PET-MAD-S 1.6 (machine-learned potential) predicts that ReMoO6 (P4mm) (remark: without LO-TO splitting) has a highest optical phonon frequency at Γ of 900 cm^-1.